Formula & Space group & System & Functional & Remark & Result \\
\hline
Al4 Co3 Mn8 Ni1 & P4̄3m & - & DFT-r2SCAN & doubtful: it includes the strain energy of another functional's geometry & E_form -0.11 eV per atom \\
Ni12 Pt2 Si7 & P6̄ & Co atom occupying a Ni lattice site (Co_{Ni}) (site 4 of 4), Co doping level: 4.17% & SOGGA & - & electronic DOS in a window of about ±0.4 eV centered on the Fermi energy 0.476 states/eV per atom; spin polarization ratio near the Fermi energy -4.64 %; total spin moment per cell 0.680 Bohr magnetons; largest atomic spin magnetic moment 0.547 Bohr magnetons \\
B5 N4 P1 & Imm2 & C atom occupying a N lattice site (C_{N}) (site 2 of 2), substituted fraction x = 1/20 & DFT-HSE06 & - & calculated maximum gap around the Fermi energy 0.862 eV; calculated gap between the highest occupied and lowest unoccupied levels 0.000 eV \\
Nb4 Ru1 V1 & P4/mmm & - & PET-OMat-S (machine-learned potential) & - & Hill-averaged shear modulus G_H 40.18 GPa; Hill Young's modulus E_H 112.7 GPa; C11 275.2 GPa; C12 158.6 GPa; C13 144.9 GPa; C33 273.1 GPa \\
Y6BS5 & C2/m & - & DFT-r2SCAN & - & electronic DOS in a window of about ±0.4 eV centered on the Fermi energy 0.314 states/eV per atom \\
C1 O5 Sc5 & C2/m & neutral O vacancy (V_{O}) (site 3 of 3), 33-atom supercell & DFT-PBEsol & - & electronic DOS in a window of about ±0.4 eV centered on the Fermi energy 0.204 states/eV per atom \\
Ir1 Sn1 & P3̄m1 & Mg atom occupying a Sn lattice site (Mg_{Sn}), substituted fraction x = 1/18 & DFT-HSE06 & doubtful: it includes the strain energy of another functional's geometry & substitution energy 0.93 eV \\
Sb1 Sc4 Se2 Te1 & P2/m & - & DFT-HSE06 & - & bulk modulus B_0 78 GPa \\
Ag2 Ge1 Hg1 S2 Te2 & C2 & - & DFT-r2SCAN & - & bulk modulus B_0 43 GPa \\
ordered Hf₀.₁₂₅Zr₀.₈₇₅N & C2/m & - & HSE12 & - & electronic DOS in a window of about ±0.4 eV centered on the Fermi energy 0.272 states/eV per atom \\
Hf3 Pd1 Ru2 & - & thin (101)-oriented layer, parent-cubic {310} orientation, thickness of about 12 Å, with replacement of the outermost ruthenium by cobalt & DFT-HSE06 & - & electronic DOS in a window of about ±0.2 eV centered on the Fermi energy 0.474 states/eV per atom; spin polarization ratio near the Fermi energy 16.33 %; largest atomic spin magnetic moment 1.506 Bohr magnetons \\
Ba2 La1 Ru6 Sb6 & Fmmm & - & DFT-r2SCAN & - & electronic DOS in a window of about ±0.4 eV centered on the Fermi energy 0.453 states/eV per atom; alloy formation enthalpy from the I4/mmm parent compounds BaRu₂Sb₂ and LaRu₂Sb₂ 22.27 meV per atom \\
Cu2CdSiSSe3 & Cm & - & PET-OMAD-S (machine-learned potential) & - & lowest optical phonon frequency at Γ (imaginary shown as negative) 41.11 cm⁻¹ \\
C2 N5 Nb6 W1 & P1 & neutral N vacancy (V_{N}) (site 3 of 5), 28-atom supercell & BEEF-vdW & - & electronic DOS in a window of about ±0.4 eV centered on the Fermi energy 0.298 states/eV per atom \\
Mg9 Sr1 Y2 & R3̄m & neutral antisite Mg on the Y sublattice (Mg_{Y}), 48-atom cell, μ_i = μ_i(pure element) & r2SCAN+SOC & doubtful: it includes the strain energy of another functional's geometry & formation energy E_f 0.48 eV \\
Ir7 V1 & Fm3̄m & neutral O at an interstitial site (Oᵢ), 32-atom supercell & DFT-HSE06 & - & electronic DOS in a window of about ±0.4 eV centered on the Fermi energy 0.547 states/eV per atom \\
Mo5 Ta1 & P3̄m1 & (112̄0) surface plane, 6.7 Å thick film & DFT-PBEsol & - & work function φ 4.79 eV \\
Mg3RuRh2Sn3 & P-62m & - & DFT-PBEsol & doubtful & electronic DOS in a window of about ±0.2 eV centered on the Fermi energy 0.430 states/eV per atom \\
Ca1 In2 Pd4 & P4₂/mnm & - & DFT-r2SCAN & - & volume per atom 19.3 Å³/atom \\
ordered Hf₀.₅Zr₀.₅SSe & Pm & - & rVV10 & doubtful & electron band mass 0.62 m_e \\
C1 Hf6 N6 Zr1 & R3m & - & AM05 & - & electronic DOS in a window of about ±0.4 eV centered on the Fermi energy 0.288 states/eV per atom \\
Au8 Pt1 & I4/mmm & - & EAM (force field) & - & volume per atom 16.8 Å³/atom \\
Mn1 Pt2 Se6 & C2/m & - & HLE16 & - & largest atomic spin magnetic moment 4.050 Bohr magnetons \\
Bi1 Li2 Te4 Y1 & P2/m & Ti atom occupying a Bi lattice site (Ti_{Bi}), substituted fraction x = 1/4 & DD-RSH-CAM & - & calculated maximum gap around the Fermi energy 2.013 eV; calculated gap between the highest occupied and lowest unoccupied levels 2.013 eV; total spin moment per cell 1 Bohr magnetons; largest atomic spin magnetic moment 0.964 Bohr magnetons \\